DFT results

crystal  space group  system  theory  remark  result  experiment
LiNbO₂  P6₃/mmc, No. 194  [1-100] axis strained by +3%, remaining dimensions unchanged  mTASK  -  hole mass (harmonic mean over directions) 0.622 m_e  -
RbKZnS  F-43m, No. 216  -  r2SCAN  -  hole mass (harmonic mean over directions) 0.726 m_e; shear modulus (Hill average) 9.45 GPa; Young's modulus (Hill average) 24.43 GPa; elastic constant C11 29.42 GPa; elastic constant C12 14.71 GPa  -
Ge2ZnO2Cl2  C2/m  -  rev-vdW-DF2  -  hole mass (harmonic mean over directions) 1.460 m_e  -
MgC₂  P4₂/mnm, No. 136  ε_biax = +1.5% in the (100) plane  r2SCAN  -  hole mass (harmonic mean over directions) 1.428 m_e; energy relative to the unstrained cell 1.243 meV/atom; mean in-plane stress, positive in tension 1.075 GPa  -
WAlO₄  C2/m, No. 12  +2.4% biaxial strain in (001), no Poisson relaxation  PBEsol  doubtful  hole mass (harmonic mean over directions) 5.790 m_e  -
CaNbVO₆  Cm, No. 8  [010], [100] shear strain component = +3%  PBEsol  doubtful  hole mass (harmonic mean over directions) 3.423 m_e  -
C₄H₄GaI₃N₂  P-1, No. 2  ε_biax = +1.6% in the (001) plane  rVV10  doubtful  hole mass (harmonic mean over directions) 1.875 m_e  -
C₅H₉Br₄Hg₂NO₂  P1, No. 1  -  LDA  doubtful  hole mass (harmonic mean over directions) 1.796 m_e  -
C24H14N2O2S2  P21/c  -  HSE06+D3  doubtful  hole mass (harmonic mean over directions) 4.097 m_e  -
CaGeSe₂  Fd-3m, No. 227  -  mBJ  -  hole mass (harmonic mean over directions) 0.946 m_e  -
WZ GaAs  -  ε_biax = +3% in the (11-20) plane  r2SCAN  -  hole mass (harmonic mean over directions) 0.071 m_e; energy relative to the unstrained cell 19.42 meV/atom; mean in-plane stress, positive in tension 4.488 GPa  unstrained GaAs (zincblende, F-43m): hole mass 0.45 m_e
Ga₄CO₄  Cmc2₁, No. 36  cell parameters taken from Al₄CO₄  LDA  doubtful  hole mass (harmonic mean over directions) 3.193 m_e  -